Simulation summary

Be5Ge2N6 (space group C222, orthorhombic) | HSE06 hybrid DFT | enthalpy of formation: -0.82 eV/atom
CrBeP2O7 (space group P21, monoclinic) | r2SCAN+U | enthalpy of formation: -2.48 eV/atom
MoTiPa4 (space group P6/mmm, hexagonal) | DFT (PBEsol) | enthalpy of formation: 0.01 eV/atom
Pd2KTe2 (space group I4/mmm, tetragonal) | DFT (PBEsol) | enthalpy of formation: -0.50 eV/atom
RbZn2Sb2 (space group P-3m1) | r2SCAN meta-GGA | enthalpy of formation: -0.29 eV/atom
HgNa2SiO4 (space group I-4, tetragonal) | r2SCAN meta-GGA | enthalpy of formation: -1.96 eV/atom
InFeCu2Se4 (space group P-4m2, tetragonal) | r2SCAN meta-GGA | enthalpy of formation: -0.45 eV/atom
Ti6AlN4 (space group P63/mmc, hexagonal) | r2SCAN meta-GGA | enthalpy of formation: -1.58 eV/atom
Nb3Bi2Te5 (space group I-43m, cubic) | r2SCAN+rVV10 | enthalpy of formation: -0.42 eV/atom
GaAg2Rb3S4 (space group P21/c, monoclinic) | r2SCAN+rVV10 | enthalpy of formation: -0.96 eV/atom
TaFePb2O6 (space group I4mm, tetragonal) | HSE06 hybrid DFT | enthalpy of formation: -1.90 eV/atom
Hg2MgSe3 (space group Cmc21, orthorhombic) | r2SCAN+rVV10 | enthalpy of formation: -0.62 eV/atom
CuLiSb (space group P63mc, hexagonal) | r2SCAN meta-GGA | enthalpy of formation: -0.31 eV/atom
ZnCo7B4 (space group Amm2, orthorhombic) | r2SCAN meta-GGA | enthalpy of formation: -0.13 eV/atom
Sc3Zn6TlK2O12 (space group C2/m, monoclinic) | r2SCAN meta-GGA | enthalpy of formation: -2.24 eV/atom
Al3GaSe4 (space group P3m1, trigonal) | HSEsol | enthalpy of formation: -0.80 eV/atom
TlBi3 (space group Im-3m) | r2SCAN+rVV10 | enthalpy of formation: 0.11 eV/atom
Sr3Mn2O7 (space group I4/mmm) | r2SCAN meta-GGA | enthalpy of formation: -2.71 eV/atom
YScTe6 (space group Pmmn) | r2SCAN+rVV10 | enthalpy of formation: -0.95 eV/atom
Tl2SnTe5 (space group I4/mcm) | r2SCAN+rVV10 | enthalpy of formation: -0.24 eV/atom
cubic diamond (C) | r2SCAN meta-GGA | enthalpy of formation: 0.11 eV/atom; vs lab value: formation enthalpy = 0.45 kcal/mol (diamond, 298.16 K, relative to graphite)
TaZnLiO4 (space group Imma, orthorhombic) | r2SCANh | enthalpy of formation: -2.50 eV/atom
IrBa3 (space group Cmcm, orthorhombic) | optB86b-vdW | enthalpy of formation: -0.17 eV/atom
Bi6Mg2Ca (space group R-3m, rhombohedral), nonmagnetic calculation | r2SCAN+rVV10 | enthalpy of formation: -0.26 eV/atom
Ta3SeS8 (space group P21/m, monoclinic) | vdW-DF-cx | enthalpy of formation: -0.87 eV/atom
MoGaAl4 (space group P6322) | r2SCAN meta-GGA | enthalpy of formation: -0.19 eV/atom
Mg3Cu8Sn (space group R3m) | r2SCAN meta-GGA | enthalpy of formation: -0.11 eV/atom
Al6ZrSc (space group Fm-3m, cubic) | r2SCAN meta-GGA | enthalpy of formation: -0.50 eV/atom
La4Si2O7Te3 (space group I41/amd, tetragonal) | r2SCANh | enthalpy of formation: -3.00 eV/atom
Be2AlPSe2 (space group P63mc) | HSE06 hybrid DFT | enthalpy of formation: -0.81 eV/atom
Li2MgSc4Ge2Si6O24 (space group P-1) | r2SCAN meta-GGA | enthalpy of formation: -3.00 eV/atom
Mg2Ti3O8 (space group Pmn21) | r2SCANh | enthalpy of formation: -3.26 eV/atom